First-principles data

orthorhombic Ag₂HgGeSe₂Te₂ (space group Ama2, no. 40) | LDA (remark: doubtful: it includes the strain energy of another functional's geometry) | enthalpy of formation: 0.06 eV/atom
hexagonal chromium(II) sulfide (space group P6₃/mmc, no. 194) | HSE12s (remark: not the ground state) | net magnetization: 1.77 μB per atom
orthorhombic TaPtSi (space group Cmcm, no. 63) | vdW-DF-cx | cell volume per atom: 15.3 Å³ per atom
monoclinic AgNiI₄ (space group C2, no. 5), sheared by +4.5% between the [010] and [100] axes | GAM | maximum local spin moment: 1.157 Bohr magnetons